Formula & System & Theory & Length of the Cl–Hf bond formed in the reaction, in the product geometry [angstrom] \\
\hline
HfF4(100) slab & ligand transfer F* + BCl3 → Cl* + BFCl2, which hands Cl to a top Hf atom (originally bonded to 6 F; already with 1 Cl in place of as many F), in-plane supercell area: 1.52 nm2 & r2SCAN+rVV10 & 2.63 \\